Simulation summary

* Al(C2H5)I2 adsorbed on Al-terminated theta-CuAl2(001): optB88-vdW//rev-vdW-DF2 (remark: the same calculation in rev-vdW-DF2 missed its lab check on binding energies) Gibbs adsorption energy within the harmonic approximation at 200 °C and 10 Pa -0.71 eV, Gibbs adsorption energy within the harmonic approximation at 300 °C and 10 Pa -0.43 eV, Gibbs adsorption energy within the harmonic approximation at 400 °C and 10 Pa -0.16 eV
* NiF2 on the Ni/Si-terminated (111) surface of NiSi: RPBE//rev-vdW-DF2 (remark: the same calculation in rev-vdW-DF2 missed its lab check on binding energies; some starts fell apart, so it may be short-lived) Gibbs adsorption energy within the harmonic approximation at 200 °C and 10 Pa -2.13 eV, Gibbs adsorption energy within the harmonic approximation at 300 °C and 10 Pa -1.87 eV, Gibbs adsorption energy within the harmonic approximation at 400 °C and 10 Pa -1.61 eV
* MoOI4 adsorbed on Mo/Si-terminated tetragonal MoSi2(110): rev-vdW-DF2 (remark: this method missed its lab check on binding energies) Gibbs adsorption energy within the harmonic approximation at 200 °C and 10 Pa -4.97 eV, Gibbs adsorption energy within the harmonic approximation at 300 °C and 10 Pa -4.66 eV, Gibbs adsorption energy within the harmonic approximation at 400 °C and 10 Pa -4.35 eV
* cyclo[CH(SiH3)CHCHCHCH] adsorbed on Co/Si-terminated CoSi2(110): optB88-vdW//rev-vdW-DF2 (remark: the same calculation in rev-vdW-DF2 missed its lab check on binding energies) Gibbs adsorption energy within the harmonic approximation at 200 °C and 10 Pa 0.06 eV, Gibbs adsorption energy within the harmonic approximation at 300 °C and 10 Pa 0.36 eV, Gibbs adsorption energy within the harmonic approximation at 400 °C and 10 Pa 0.65 eV
* Al(N(CH3)2)2(CH3) adsorbed on Al-terminated γ-TiAl(110): rev-vdW-DF2 (remark: this method missed its lab check on binding energies) Gibbs adsorption energy within the harmonic approximation at 200 °C and 10 Pa -0.99 eV, Gibbs adsorption energy within the harmonic approximation at 300 °C and 10 Pa -0.65 eV, Gibbs adsorption energy within the harmonic approximation at 400 °C and 10 Pa -0.32 eV
* SiF2/Mo(111): rev-vdW-DF2 (remark: this method missed its lab check on binding energies) Gibbs adsorption energy within the harmonic approximation at 200 °C and 10 Pa -1.70 eV, Gibbs adsorption energy within the harmonic approximation at 300 °C and 10 Pa -1.44 eV, Gibbs adsorption energy within the harmonic approximation at 400 °C and 10 Pa -1.18 eV
* TiBr4/TiSi(210) (Si termination, lattice parameters b < c < a): optB88-vdW//rev-vdW-DF2 (remark: the same calculation in rev-vdW-DF2 missed its lab check on binding energies) Gibbs adsorption energy within the harmonic approximation at 200 °C and 10 Pa -1.13 eV, Gibbs adsorption energy within the harmonic approximation at 300 °C and 10 Pa -0.86 eV, Gibbs adsorption energy within the harmonic approximation at 400 °C and 10 Pa -0.59 eV
* AlF/Rh(111): r²SCAN+rVV10//rev-vdW-DF2 (remark: the same calculation in rev-vdW-DF2 missed its lab check on binding energies; the slab's lower magnetic state isn't used) Gibbs adsorption energy within the harmonic approximation at 200 °C and 10 Pa -2.53 eV, Gibbs adsorption energy within the harmonic approximation at 300 °C and 10 Pa -2.30 eV, Gibbs adsorption energy within the harmonic approximation at 400 °C and 10 Pa -2.07 eV
* MeCpH adsorbed on Sc/Si-terminated ScSi(010) (axes c < a < b), MeCpH: 1-methylcyclopentadiene: r²SCAN+rVV10//rev-vdW-DF2 (remark: the same calculation in rev-vdW-DF2 missed its lab check on binding energies) Gibbs adsorption energy within the harmonic approximation at 200 °C and 10 Pa -0.23 eV, Gibbs adsorption energy within the harmonic approximation at 300 °C and 10 Pa 0.05 eV, Gibbs adsorption energy within the harmonic approximation at 400 °C and 10 Pa 0.33 eV
* SiFI3 surface species on a Mo3Si(110) slab with silicon termination: optB88-vdW//rev-vdW-DF2 (remark: the same calculation in rev-vdW-DF2 missed its lab check on binding energies; some starts fell apart, so it may be short-lived) Gibbs adsorption energy within the harmonic approximation at 200 °C and 10 Pa -0.99 eV, Gibbs adsorption energy within the harmonic approximation at 300 °C and 10 Pa -0.72 eV, Gibbs adsorption energy within the harmonic approximation at 400 °C and 10 Pa -0.45 eV
* MeCpH adsorbed on Al/Sc-terminated Al3Sc(111), MeCpH: 1-methylcyclopentadiene: optB88-vdW//rev-vdW-DF2 (remark: the same calculation in rev-vdW-DF2 missed its lab check on binding energies) Gibbs adsorption energy within the harmonic approximation at 200 °C and 10 Pa 0.12 eV, Gibbs adsorption energy within the harmonic approximation at 300 °C and 10 Pa 0.40 eV, Gibbs adsorption energy within the harmonic approximation at 400 °C and 10 Pa 0.67 eV
* CH2CCHCCH on the Al/Ni-terminated (110) surface of NiAl: rev-vdW-DF2 (remark: this method missed its lab check on binding energies) Gibbs adsorption energy within the harmonic approximation at 200 °C and 10 Pa -1.42 eV, Gibbs adsorption energy within the harmonic approximation at 300 °C and 10 Pa -1.10 eV, Gibbs adsorption energy within the harmonic approximation at 400 °C and 10 Pa -0.78 eV
* O2* on mixed Ru/Si-terminated RuSi(110) (CsCl structure): optB88-vdW//rev-vdW-DF2 (remark: the same calculation in rev-vdW-DF2 missed its lab check on binding energies) Gibbs adsorption energy within the harmonic approximation at 200 °C and 10 Pa -0.44 eV, Gibbs adsorption energy within the harmonic approximation at 300 °C and 10 Pa -0.19 eV, Gibbs adsorption energy within the harmonic approximation at 400 °C and 10 Pa 0.05 eV
* SiH3N(C(CH3)(NCH(CH3)2))(CH(CH3)2) adsorbed on Ni-terminated δ-Ni2Si(100) (axes b < a < c): rev-vdW-DF2 (remark: this method missed its lab check on binding energies) Gibbs adsorption energy within the harmonic approximation at 200 °C and 10 Pa -1.23 eV, Gibbs adsorption energy within the harmonic approximation at 300 °C and 10 Pa -0.90 eV, Gibbs adsorption energy within the harmonic approximation at 400 °C and 10 Pa -0.58 eV
* Al(acac)(CH3)2 adsorbed on Al/Rh-terminated RhAl(110), acac: acetylacetonate: rev-vdW-DF2 (remark: this method missed its lab check on binding energies) Gibbs adsorption energy within the harmonic approximation at 200 °C and 10 Pa 0.11 eV, Gibbs adsorption energy within the harmonic approximation at 300 °C and 10 Pa 0.47 eV, Gibbs adsorption energy within the harmonic approximation at 400 °C and 10 Pa 0.81 eV
* cyclo[CH(CH2CH3)CH2CH2CH2CH2]* on Ni(111): r²SCAN+rVV10//rev-vdW-DF2 (remark: the same calculation in rev-vdW-DF2 missed its lab check on binding energies) Gibbs adsorption energy within the harmonic approximation at 200 °C and 10 Pa 0.32 eV, Gibbs adsorption energy within the harmonic approximation at 300 °C and 10 Pa 0.57 eV, Gibbs adsorption energy within the harmonic approximation at 400 °C and 10 Pa 0.82 eV